We ran DD-r2SCANH on a neutral Bi-on-La antisite in Rb2LaBiS4 (P2/m) (32-atom cell) and found that its calculated widest gap near the Fermi level is 3.092 eV and its calculated gap between filled and empty levels is 3.092 eV.

When neutral interstitial C (C_i) in monoclinic TaMo3Ge4Si4 (Pm) (24-atom cell, μ_i = μ_i(pure element)) is calculated with LAK (remark: doubtful: it includes the strain energy of another functional's geometry), the formation energy is 2.94 eV.